| formula | system | functional | remark | screening function at r = 1.4 Å | screening function at r = 1.5 Å | screening function at r = 1.6 Å | screening function at r = 1.8 Å | screening function at r = 2 Å | screening function at r = 2.2 Å |
|---|---|---|---|---|---|---|---|---|---|
| isolated neutral Mo–Lu diatomic system | lowest electronic state found, interaction energy divided by the bare nuclear Coulomb repulsion | scalar-relativistic r²SCAN | not checked against measurements | 0.000935 | 0.000589 | 0.000360 | 0.000101 | -1.37e-05 | -5.8e-05 |